First-principles data

Within HSE06+D3, monoclinic In2TeS4 (C2/m) ((001)-plane biaxial strain: -1.5%) is found to have a lowest optical phonon at the zone centre (negative if imaginary) of -94.51 cm⁻¹.
TaNi2 (Cmcm) (on the lattice of TaPt2) was studied in MACE-MPA-0 (machine-learned potential), where its highest zone-centre vibration of the computed cell equals 170.1 cm⁻¹.
Within GLLB-SC, trigonal CdZn2SeTe2 (P3m1) is found to have an electron effective mass of 0.09 m_e.
trigonal TaNbN2 (P31m) was studied in DFT-HSE06, where its formation energy equals -1.30 eV/atom.